Within r2SCAN+rVV10 + transition-state theory with a kT/h prefactor, V_O near the SiO2/polar-face 4H-SiC interface (model 3) (0.6 Å into the amorphous SiO2 from interface 2, the C face, (000-1), of 4H-SiC against SiO2, total charge 0, reaction: Si-C + H2O → Si-OH + H-C) (remark: one path at one site in one model; the bonds that change differ from those named; may include a change elsewhere in the stack; not checked against measurements) is found to have a log10 of the zero-point-corrected forward rate per second (at 125 °C) of -24.0, a log10 of the zero-point-corrected forward rate per second (at 400 °C) of -8.7, a log10 of the zero-point-corrected reverse rate per second (at 125 °C) of -26.1 and a log10 of the zero-point-corrected reverse rate per second (at 400 °C) of -9.9.

an N dangling bond (backed by three Si) near the interface of Si3N4 on Si(111) (5.2 Å into the amorphous Si3N4 from interface 1, total charge 0, reaction: N-H + H′2 → N-H′ + HH′) was studied in r2SCAN + transition-state theory with a kT/h prefactor (remark: one path at one site in one model; not checked against measurements), where its log10 of the zero-point-corrected forward rate per second (at 125 °C) equals -4.9, its log10 of the zero-point-corrected forward rate per second (at 400 °C) equals 2.6, its log10 of the zero-point-corrected reverse rate per second (at 125 °C) equals -4.9 and its log10 of the zero-point-corrected reverse rate per second (at 400 °C) equals 2.6.

Within RPBE + transition-state theory with a kT/h prefactor, a Si dangling bond (backed by three Si) near the interface of SiO2 on Si0.75Ge0.25(001) strained to Si (0.8 Å into the Si0.75Ge0.25 from interface 2, total charge 0, reaction: Si-H + NH3 → Si-NH2 + H2) (remark: one path at one site in one model; not checked against measurements) is found to have a log10 of the zero-point-corrected forward rate per second (at 125 °C) of 3.3, a log10 of the zero-point-corrected forward rate per second (at 400 °C) of 7.5, a log10 of the zero-point-corrected reverse rate per second (at 125 °C) of 2.0 and a log10 of the zero-point-corrected reverse rate per second (at 400 °C) of 6.7.

a vacant O site near the interface of the HfO2/SiO2 stack on the (110) face of Si (0.1 Å into the amorphous HfO2 from interface 2, the first interface of SiO2 with HfO2, total charge +1, reaction: H in the O vacancy → the vacancy + H on a nearby anion) was studied in r2SCAN + transition-state theory with a kT/h prefactor (remark: one path at one site in one model; an end point may not be fully relaxed; not checked against measurements), where its log10 of the zero-point-corrected forward rate per second (at 125 °C) equals -30.1 and its log10 of the zero-point-corrected forward rate per second (at 400 °C) equals -12.3.

a dangling bond of O3≡Si• type near the Si(001)/SiO2 interface (3.1 Å into the amorphous SiO2 from interface 1, total charge 0, reaction: Si-H + H2O → Si-OH + H2) was studied in r2SCAN + transition-state theory with a kT/h prefactor (remark: one path at one site in one model; not checked against measurements), where its log10 of the zero-point-corrected forward rate per second (at 125 °C) equals -6.8, its log10 of the zero-point-corrected forward rate per second (at 400 °C) equals 1.5, its log10 of the zero-point-corrected reverse rate per second (at 125 °C) equals -18.5 and its log10 of the zero-point-corrected reverse rate per second (at 400 °C) equals -5.4.

an O vacancy near the interface of SiO2 on Si0.5Ge0.5(001) strained to Si (0.1 Å into the amorphous SiO2 from interface 1, total charge +1, reaction: among the atoms of Si-H-Si, a step that breaks Si-H and forms Si-Si and O-H) was studied in HSE06 + transition-state theory with a kT/h prefactor (remark: one path at one site in one model; a more direct path may be much lower; more than one step, with one saddle converged; not checked against measurements), where its log10 of the zero-point-corrected forward rate per second (at 125 °C) equals -9.3, its log10 of the zero-point-corrected forward rate per second (at 400 °C) equals 0.0, its log10 of the zero-point-corrected reverse rate per second (at 125 °C) equals 1.1 and its log10 of the zero-point-corrected reverse rate per second (at 400 °C) equals 6.1.